* In$_{0.5}$Ga$_{0.5}$P$_{0.9375}$Sb$_{0.0625}$/gallium arsenide, (001) orientation, at the in-plane lattice constant of GaAs: HSE06+SOC conduction band lineup (GaAs measured from In$_{0.5}$Ga$_{0.5}$P$_{0.9375}$Sb$_{0.0625}$) -0.112 eV, valence band lineup (In$_{0.5}$Ga$_{0.5}$P$_{0.9375}$Sb$_{0.0625}$ measured from GaAs) -0.206 eV, computed band gap E$_{g}$ of In$_{0.5}$Ga$_{0.5}$P$_{0.9375}$Sb$_{0.0625}$ 1.62 eV, computed band gap E$_{g}$ of GaAs 1.30 eV
* In$_{0.3125}$Al$_{0.6875}$As$_{0.25}$Sb$_{0.75}$/gallium antimonide, (110) orientation, at the in-plane lattice constant of GaSb: HSE06+SOC conduction band lineup (GaSb measured from In$_{0.3125}$Al$_{0.6875}$As$_{0.25}$Sb$_{0.75}$) -0.343 eV, valence band lineup (In$_{0.3125}$Al$_{0.6875}$As$_{0.25}$Sb$_{0.75}$ measured from GaSb) -0.360 eV, computed band gap E$_{g}$ of In$_{0.3125}$Al$_{0.6875}$As$_{0.25}$Sb$_{0.75}$ 1.30 eV, computed band gap E$_{g}$ of GaSb 0.598 eV
* β-Al$_{0.25}$Ga$_{1.75}$O$_{3}$/β-Al$_{1.25}$Ga$_{0.75}$O$_{3}$, (010) orientation, at the in-plane lattice constant of β-Al$_{0.25}$Ga$_{1.75}$O$_{3}$: a dielectric-dependent hybrid+SOC conduction band lineup (β-Al$_{1.25}$Ga$_{0.75}$O$_{3}$ measured from β-Al$_{0.25}$Ga$_{1.75}$O$_{3}$) 1.04 eV, computed band gap E$_{g}$ of β-Al$_{0.25}$Ga$_{1.75}$O$_{3}$ 5.31 eV, computed band gap E$_{g}$ of β-Al$_{1.25}$Ga$_{0.75}$O$_{3}$ 6.45 eV
* MgS0.125Te0.875/MgTe on MgS0.125Te0.875(001): HSE06+SOC conduction band lineup (MgTe measured from MgS$_{0.125}$Te$_{0.875}$) 0.251 eV, valence band lineup (MgS$_{0.125}$Te$_{0.875}$ measured from MgTe) -0.0347 eV, computed band gap E$_{g}$ of MgS$_{0.125}$Te$_{0.875}$ 2.80 eV, computed band gap E$_{g}$ of MgTe 3.02 eV
* K$_{0.5}$Ag$_{0.5}$NbO$_{3}$/strontium titanate, (001) orientation, at the in-plane lattice constant of SrTiO$_{3}$: a dielectric-dependent hybrid+SOC (remark: this method failed a lab check: barrier for electrons) conduction band lineup (SrTiO$_{3}$ measured from K$_{0.5}$Ag$_{0.5}$NbO$_{3}$) 0.602 eV
* Si$_{0.1875}$Ge$_{0.8125}$/Si$_{0.59375}$Ge$_{0.40625}$, (001) orientation, at the in-plane lattice constant of Si$_{0.625}$Ge$_{0.375}$: HSE06+SOC conduction band lineup (Si$_{0.59375}$Ge$_{0.40625}$ measured from Si$_{0.1875}$Ge$_{0.8125}$) -0.189 eV, valence band lineup (Si$_{0.1875}$Ge$_{0.8125}$ measured from Si$_{0.59375}$Ge$_{0.40625}$) 0.420 eV, computed band gap E$_{g}$ of Si$_{0.1875}$Ge$_{0.8125}$ 0.753 eV, computed band gap E$_{g}$ of Si$_{0.59375}$Ge$_{0.40625}$ 0.984 eV
* In$_{0.25}$Al$_{0.1875}$Ga$_{0.5625}$As/Al$_{0.375}$Ga$_{0.625}$As$_{0.75}$Sb$_{0.25}$, (001) orientation, at the in-plane lattice constant of GaAs: HSE06+SOC conduction band lineup (Al$_{0.375}$Ga$_{0.625}$As$_{0.75}$Sb$_{0.25}$ measured from In$_{0.25}$Al$_{0.1875}$Ga$_{0.5625}$As) 0.374 eV, valence band lineup (In$_{0.25}$Al$_{0.1875}$Ga$_{0.5625}$As measured from Al$_{0.375}$Ga$_{0.625}$As$_{0.75}$Sb$_{0.25}$) -0.226 eV, computed band gap E$_{g}$ of In$_{0.25}$Al$_{0.1875}$Ga$_{0.5625}$As 1.26 eV, computed band gap E$_{g}$ of Al$_{0.375}$Ga$_{0.625}$As$_{0.75}$Sb$_{0.25}$ 1.41 eV
* In$_{0.75}$Al$_{0.25}$As$_{0.75}$P$_{0.25}$/In$_{0.375}$Al$_{0.625}$As, (110) orientation, at the in-plane lattice constant of InP: HSE06+SOC conduction band lineup (In$_{0.375}$Al$_{0.625}$As measured from In$_{0.75}$Al$_{0.25}$As$_{0.75}$P$_{0.25}$) 0.328 eV, valence band lineup (In$_{0.75}$Al$_{0.25}$As$_{0.75}$P$_{0.25}$ measured from In$_{0.375}$Al$_{0.625}$As) 0.105 eV, computed band gap E$_{g}$ of In$_{0.75}$Al$_{0.25}$As$_{0.75}$P$_{0.25}$ 1.13 eV, computed band gap E$_{g}$ of In$_{0.375}$Al$_{0.625}$As 1.56 eV
* LaScO3/YScO3 on KTaO3(001): a dielectric-dependent hybrid+SOC (remark: this method failed a lab check: barrier for electrons) conduction band lineup (YScO$_{3}$ measured from LaScO$_{3}$) 0.354 eV
* InAs/InP on AlP0.25Sb0.75(001): HSE06+SOC conduction band lineup (InP measured from InAs) 0.478 eV, valence band lineup (InAs measured from InP) 0.400 eV, computed band gap E$_{g}$ of InAs 0.315 eV, computed band gap E$_{g}$ of InP 1.19 eV [lab value: the interface of InP with InAs: conduction band offset 0.5 eV (InP's edge is the higher)]
* aluminum arsenide/In$_{0.25}$Al$_{0.75}$As, (110) orientation, at the in-plane lattice constant of GaAs: HSE06+SOC conduction band lineup (In$_{0.25}$Al$_{0.75}$As measured from AlAs) -0.00994 eV, valence band lineup (AlAs measured from In$_{0.25}$Al$_{0.75}$As) -0.297 eV, computed band gap E$_{g}$ of AlAs 1.97 eV, computed band gap E$_{g}$ of In$_{0.25}$Al$_{0.75}$As 1.66 eV
* Zn$_{0.5625}$Cd$_{0.4375}$Se/Zn$_{0.4375}$Cd$_{0.4375}$Mg$_{0.125}$Se, (001) orientation, at the in-plane lattice constant of Zn$_{0.625}$Cd$_{0.375}$Se: HSE06+SOC conduction band lineup (Zn$_{0.4375}$Cd$_{0.4375}$Mg$_{0.125}$Se measured from Zn$_{0.5625}$Cd$_{0.4375}$Se) 0.0391 eV, valence band lineup (Zn$_{0.5625}$Cd$_{0.4375}$Se measured from Zn$_{0.4375}$Cd$_{0.4375}$Mg$_{0.125}$Se) 0.0879 eV, computed band gap E$_{g}$ of Zn$_{0.5625}$Cd$_{0.4375}$Se 1.80 eV, computed band gap E$_{g}$ of Zn$_{0.4375}$Cd$_{0.4375}$Mg$_{0.125}$Se 1.93 eV
* indium arsenide/In$_{0.625}$Ga$_{0.375}$As$_{0.625}$P$_{0.375}$, (001) orientation, at the in-plane lattice constant of InAs$_{0.75}$P$_{0.25}$: HSE06+SOC conduction band lineup (In$_{0.625}$Ga$_{0.375}$As$_{0.625}$P$_{0.375}$ measured from InAs) 0.233 eV, valence band lineup (InAs measured from In$_{0.625}$Ga$_{0.375}$As$_{0.625}$P$_{0.375}$) 0.0188 eV, computed band gap E$_{g}$ of InAs 0.308 eV, computed band gap E$_{g}$ of In$_{0.625}$Ga$_{0.375}$As$_{0.625}$P$_{0.375}$ 0.560 eV
* Ge$_{0.875}$Sn$_{0.125}$/Si$_{0.5}$Ge$_{0.40625}$Sn$_{0.09375}$, (001) orientation, at the in-plane lattice constant of Ge$_{0.90625}$Sn$_{0.09375}$: HSE06+SOC conduction band lineup (Si$_{0.5}$Ge$_{0.40625}$Sn$_{0.09375}$ measured from Ge$_{0.875}$Sn$_{0.125}$) -0.0571 eV, valence band lineup (Ge$_{0.875}$Sn$_{0.125}$ measured from Si$_{0.5}$Ge$_{0.40625}$Sn$_{0.09375}$) 0.331 eV, computed band gap E$_{g}$ of Ge$_{0.875}$Sn$_{0.125}$ 0.282 eV, computed band gap E$_{g}$ of Si$_{0.5}$Ge$_{0.40625}$Sn$_{0.09375}$ 0.556 eV
* AlP0.0625Sb0.9375/GaSb on GaSb(001): HSE06+SOC conduction band lineup (GaSb measured from AlP$_{0.0625}$Sb$_{0.9375}$) -0.402 eV, valence band lineup (AlP$_{0.0625}$Sb$_{0.9375}$ measured from GaSb) -0.500 eV, computed band gap E$_{g}$ of AlP$_{0.0625}$Sb$_{0.9375}$ 1.49 eV, computed band gap E$_{g}$ of GaSb 0.589 eV
* germanium/GaAs$_{0.3125}$P$_{0.4375}$Sb$_{0.25}$, (110) orientation, at the in-plane lattice constant of Ge: HSE06+SOC (remark: this method failed a lab check: barrier for electrons) conduction band lineup (GaAs$_{0.3125}$P$_{0.4375}$Sb$_{0.25}$ measured from Ge) 0.277 eV